Computed values

With rev-vdW-DF2, we obtain for Ta(NH3)F5(ads) → Ta(NH3)F4(ads) + F(ads) on ε-TaN(10-11) (N termination) a Ta-F distance in the transition state (breaking bond) of 2.99 Å, a magnitude of the transition state's imaginary frequency (rigid slab) of 55 cm-1, a net Bader charge on the adsorbate in the transition state of -0.80 e and a zero-point correction to the forward barrier of -0.02 eV.